| Compound | Space group | Theory | Linear thermal expansion coefficient αa at 300 K [×10⁻⁶ K⁻¹] | Coefficient of linear thermal expansion (CLTE) parallel to b at 300 K [×10⁻⁶ K⁻¹] | Linear thermal expansion coefficient along the c axis at 300 K [×10⁻⁶ K⁻¹] |
|---|---|---|---|---|---|
| O₂SrZn | Pnma | r2SCAN meta-GGA | 8.3 | 11.2 | 14.5 |